Calculated properties

compound & symmetry & case & theory & remark & result \\
\hline
AgZn$_{2}$Al & Pmm2, orthorhombic & - & DFT-r2SCAN & - & density 7.19 g cm⁻³; signed distance to the hull of all other phases (positive above) 43 meV/atom; atomisation energy per atom 2.34 eV atom⁻¹; total DOS at the Fermi energy 0.25 per eV per atom \\
SrCaCrNbO6 & Pc & - & DFT-PBEsol & - & density 5.26 g cm⁻³; signed distance to the hull of all other phases (positive above) 12 meV/atom \\
La$_{3}$Pt$_{2}$Si$_{3}$ & Cmcm, orthorhombic & - & DFT-r2SCAN & - & ΔH$_{f}$ -1.1 eV atom⁻¹ \\
Al$_{4}$SnO$_{7}$ & Pmn2$_{1}$, orthorhombic & - & DFT-r2SCAN & - & shear modulus 37 GPa; Young's modulus 91 GPa \\
LuAlO$_{3}$ perovskite & - & atoms: as cut & G0W0 from r2SCAN & - & calculated G₀W₀ gap 8.85 eV \\
Cu$_{24}$P$_{8}$TeSe$_{16}$S$_{15}$ & P1, triclinic & - & r2SCANh & - & net magnetization 0.0 μB/atom \\
ordered Sb$_{2}$Se$_{1.5}$S$_{1.5}$ & Pmc2$_{1}$, orthorhombic & $\mathrm{Cr_{Sb}}$ defect & r2SCAN+rVV10, against HSE06's band edges & - & defect acceptor level above the valence band edge 1.20 eV; defect luminescence band maximum 0.74 eV; classical carrier capture barrier ΔE$_{b}$ 0.30 eV \\
ZnBeTe$_{2}$ & P$\bar{4}$m2, tetragonal & face: (0 0 1) & r2SCAN+rVV10 & - & average surface energy of the equilibrium crystal shape 0.49 J m-2; surface area fraction of the dominant form on the equilibrium crystal shape 69 %; flatness of the equilibrium crystal shape 1.01; Wulff shape elongation 1; sphericity of the Wulff shape 0.90; formation energy ΔE$_{f}$ for a 5 nm crystallite -0.377 eV atom⁻¹ \\
Sc$_{5}$SbTe$_{4}$ & R$\bar{3}$m, rhombohedral & - & DFT-r2SCAN & - & net magnetization 0.0 μB/atom \\
Zr$_{3}$GeO$_{8}$ & I$\bar{4}$2m, tetragonal & - & DFT-HSE06 & - & net magnetization 0.0 μB/atom \\
CdC$_{4}$N$_{2}$H$_{4}$Cl$_{2}$ & C2/m, monoclinic & - & r2SCAN+rVV10 & - & ΔH$_{f}$ -0.3 eV atom⁻¹ \\
Cu3GeS4 & I-42m & - & r2SCAN+rVV10 & - & ΔH$_{f}$ -0.4 eV atom⁻¹ \\
Cr$_{4}$Ni$_{15}$Ga & P4/mmm, tetragonal & - & DFT-r2SCAN & - & bulk modulus B$_{0}$ 196 GPa \\
ordered Ga$_{0.2}$Al$_{0.8}$Sb & Imm2, orthorhombic & (100) face & the study of adsorption in HSE06 (starting from r2SCAN+rVV10's structures) & - & ΔE_O* (HSE06) 0.10 eV; ΔE_S* (HSE06) -0.28 eV; HSE06 adsorption energy of O relative to that of S 0.38 eV \\
Y$_{6}$WO$_{12}$ & R$\bar{3}$, rhombohedral & - & DFT-HSE06 & - & HSE06 minimum same-k energy spacing from the lowest conduction band to the next near the conduction band minimum (up to 5 eV) 0.08 eV \\
Ti$_{4}$MoC$_{4}$ & I4/m, tetragonal & Cd as a dilute alloying solute & DFT-r2SCAN & - & ΔH$_{sol}$(Cd) 2.63 eV; solution enthalpy ΔH$_{sol}$ of Cd at the solid solubility limit 2.63 eV; V(cell with one Cd solute) − V(pristine cell) 5.5 Å^3 \\
Y$_{2}$PdGe & P2$_{1}$/m, monoclinic & - & r2SCAN+rVV10 & - & calculated E$_{gap}$ 0.0 eV \\
ZrIrCu & Cmcm & - & DFT-r2SCAN & - & shear modulus 64 GPa; Young's modulus 173 GPa \\
orthorhombic YFeO$_{3}$ & Pnma, orthorhombic & element: O & r2SCAN+U & - & surface oxygen vacancy formation energy 2.74 eV \\
GeC6As2H18Cl4 & P21/c & (101) surface & r2SCAN+rVV10 & - & surface energy σ 0.1 J m-2 \\
MgHg$_{2}$CdTe$_{4}$ & I$\bar{4}$2m, tetragonal & - & r2SCAN+rVV10 & - & Wulff shape elongation 1; flatness of the equilibrium crystal shape 1.434; surface area fraction of the dominant form on the equilibrium crystal shape 38 %; average surface energy of the equilibrium crystal shape 0.31 J m-2; formation energy ΔE$_{f}$ for a 5 nm crystallite -0.367 eV atom⁻¹; sphericity of the Wulff shape 0.88 \\
TbNi3Cu2 & P6/mmm & (10-10)-oriented surface, treated as non-magnetic & DFT-r2SCAN & - & surface energy σ 1.9 J m-2 \\
Sc$_{2}$TiO$_{5}$ & Cmc2$_{1}$, orthorhombic & - & DFT-HSE06 & - & calculated minimum direct energy gap 5.02 eV \\
L11 PtCu & - & (01$\bar{1}$2) face & RPBE & on (01−12), next to Cu and Pt & activation barrier E$_{a}$ for O$_{2}$(ads) dissociation calculated with the RPBE functional 0.53 eV; activation barrier E$_{a}$ for dissociating gaseous O$_{2}$ on the surface, calculated with the RPBE functional 0.06 eV; RPBE dissociative adsorption energy of O$_{2}$ (adjacent fragments) -1.31 eV; RPBE transition-state energy for O$_{2}$ dissociation 0.059 eV \\